[r2SCAN meta-GGA] cubic In6Al2PtO8 (Fm-3m): polycrystalline P-wave velocity = 5.683 km/s, transverse acoustic velocity vT in polycrystalline form = 2.965 km/s, Debye temperature derived from elastic moduli = 405.1 K
[PET-OMAD-S (machine-learned potential)] orthorhombic Au12In3Bi (Amm2), V_Au^0 defect (site 3 of 7), 32-atom host supercell, chemical potentials taken from the elemental phases: energy of formation = 0.3 eV
[GGA-PBEsol] tetragonal BaLaNiRuO6 (I-4), (100) facet, 5.5 Å thick film: EA = 4.0 eV
[r2SCAN meta-GGA] cubic K2SiH6 (Fm-3m), F_i^0 defect, 36-site supercell: net spin magnetization integrated over the cell = 1 μB, maximum site-projected spin moment = 0.118 μB